Compound, System, Functional, Remark, Result
CH3CHCH adsorbed on Al/Ru-terminated RuAl(110), -, RPBE//rev-vdW-DF2, "the same calculation in rev-vdW-DF2 missed its lab check; some starts fell apart, so it may be short-lived", energy of formation from CH4(g) and H2(g) 2.91 eV
amorphous Y2O3, "reaction Y-O + H2 → Y-H + H-O of one molecule with one Y-O bond, lowest found in a search over such bonds", r2SCAN on r2SCAN+rVV10 geometries, the same calculation in r2SCAN+rVV10 missed its lab check on reaction energies; a learned potential made the glass; the search is unsure in glasses with a metal; the attacked bond doesn't fully break, "energy of reaction from the separated gas molecule and glass, negative when energetically favored 0.02 eV"
"Al,W-codoped polar orthorhombic Hf0.5Zr0.5O2 (Pca2₁) with 6.25% Al and 3.12% W on the cation sites", "no applied stress, one quasirandom Zr15Hf14Al2WO64 supercell, single-domain homogeneous reversal by way of the T phase (P4_2/nmc)", DFT (r2SCAN), the same calculation in r2SCAN+rVV10 missed its lab check; the tetragonal structure is distorted; real films switch at far lower fields, "Ec (intrinsic, max. path slope, forward) 8.5 MV/cm; Ec,int from the path's maximum slope, backward direction 7.2 MV/cm"
MgF2(110) slab, "ligand transfer F* + BCl3 → Cl* + BFCl2, which hands Cl to a top Mg atom (originally bonded to 5 F; already with 1 Cl in place of as many F), surface unit cell of 1.58 nm²", rev-vdW-DF2//r2SCAN+rVV10, not checked against measurements; the product has a lower form, ΔE_rxn (separated reactants → separated products) 0.52 eV; desorption energy of the gaseous reaction product 0.62 eV